{"compound": "amorphous mixed oxide of indium, gallium and zinc in the atomic proportions 1:3:6", "system": "O atom (bonded to 1 Ga and 3 Zn; 2.94 Å from the defect) at an O vacancy holding two H (charge 0; as two H on metals; the missing O was bonded to 4 Zn; nearest metals Zn at 1.8 Å, Zn at 2.1 Å, Zn at 2.4 Å, Zn at 2.8 Å and Ga at 3.4 Å)", "method": "r2SCAN meta-GGA", "remark": "such values missed their lab check; a learned potential made the glass; the sign means little, as η is near 1", "C_Q(¹⁷O) [MHz]": -2.09, "asymmetry parameter of the nuclear quadrupole interaction": 0.93}
{"compound": "bare Si(111), with adatoms and rest atoms (2×2)", "system": "Cl atom (bonded to Hf, and to Si of the surface) of intact adsorbed HfCl4, coverage 0.65 per nm²", "method": "PBEsol ΔSCF on r2SCAN+rVV10 geometries", "remark": "its lab check passed, but had no case like this; the real surface's full reconstruction is left out; partly dissociated, with a bond stretched by over 18%; at best metastable, as a reacted form is lower", "Cl 2p3/2 core ionization energy (relative to the vacuum level of the surface with no adsorbate, calibrated using one experimental peak) [eV]": 204.11}
{"compound": "bare monoclinic ZrO2(-111)", "system": "surface Zr atom (bonded to 6 O, and to O of the adsorbate; 1.4 Å below the adsorbate-free surface's top heavy atom; one of 3 alike) beside intact adsorbed W(CO)6, coverage 0.75 per nm²", "method": "r2SCAN+rVV10", "shortest Zr-O bond distance [Å]": 2.07, "longest Zr-O bond distance [Å]": 2.16, "surface–adsorbate Zr–O bond length [Å]": 2.46}
{"compound": "Zn2SnO4", "space_group": "P4122", "system": "Zr on Sn's site", "method": "r2SCAN meta-GGA", "remark": "this charge state isn't settled", "nearest-neighbour Zr–O distance, charge state +1 [Å]": 1.99, "Δr(Zr) from the lattice site, q = +1 [Å]": 0.17}
{"compound": "Ir(111)-(2×2)-O (fcc hollow, 1/4 ML)", "system": "band of the skeletal bend at CH bonded to two C and Ir (the 2nd highest in wavenumber of 4 such; one mode per cell) at the reacting site after the step RuCp2 → Ru(C5H5)* + C5H5*, supercell cross-section 1.0 nm²", "method": "rev-vdW-DF2", "remark": "not checked against measurements; the product may have lower forms", "integrated IR absorption intensity per cell, polarised along the surface normal [km/mol]": 0.1}
{"compound": "the reaction H2* → 2 H* on Ru(0001) precovered with 11.8 F per nm²", "system": "1.02 nm² cell", "method": "optB88-vdW//rev-vdW-DF2", "remark": "the same calculation in rev-vdW-DF2 missed its lab check on clean surfaces' barriers; it binds differently on the clean surface", "coverage-induced shift of the transition-state energy from its clean-surface value, both relative to the gas phase [eV]": 1.06}
{"compound": "amorphous mixed oxide of indium, gallium and zinc in the atomic proportions 1:1:4", "system": "O atom (bonded to 1 In and 3 Zn; 3.17 Å from the defect) at an O vacancy with one H 3.8 Å away (charge -1; as H on metal; the missing O was bonded to 1 In, 1 Ga and 2 Zn; the metals nearest to the vacant site are Zn at 1.6 Å, In at 1.6 Å, Zn at 2.1 Å, Zn at 2.4 Å and Ga at 2.9 Å)", "method": "HSE06 on r2SCAN geometries", "remark": "such values missed their lab check; a learned potential made the glass; it may ionize in a larger cell; metals trap two of the electrons, and in HSE06 such forms are almost never as stable as charge +1", "C_Q(¹⁷O) [MHz]": 3.15}
{"compound": "the product complex of the gas-phase ligand exchange MoCp2Cl2 + Al(CH3)3 → Mo(CH3)Cp2Cl + Al(CH3)2Cl", "system": "singlet", "method": "PBE0-D3(BJ)//ωB97X-D3(BJ)", "remark": "not checked against measurements; spin-contaminated", "ΔH(298 K) relative to separated reactants [kJ/mol]": -162.5}